Simulation summary

We ran HSE06 on a defect pair of an O self-interstitial and an O self-interstitial in sapphire (alumina) (charge +2, spin 1, about C1 symmetry, nucleus: Al with 6 O at 1.83 to 2.00 Å, 1.86 Å from the atom with the most spin) and found that its ²⁷Al CQ is -2.92 MHz, its asymmetry of the EFG tensor is 0.76, its Voronoi atomic spin population ρ is -0.006 electrons, its atomic s spin population ρs (PAW sphere) is -0.002 electrons, its integrated p spin density inside the atomic PAW sphere is -0.004 electrons and its atomic d spin population ρd (PAW sphere) is -0.001 electrons.

When O on N's site in wurtzite AlN (space group P63mc) (charge 0, spin 1/2, about Cs symmetry, nucleus: Al with 3 N at 1.88 to 1.94 Å and 1 O at 2.03 Å, with the most spin, mean of 2 alike) is calculated with r2SCAN on HSE06 geometries (remark: this charge is never the stable one), the ²⁷Al CQ is 9.41 MHz and the Voronoi atomic spin population ρ is 0.194 electrons.